{"formula": "Hf5 S1 Se9", "sg": "Cm", "xc": "MGGAC", "computed VBM–CBM gap [eV]": 1.1}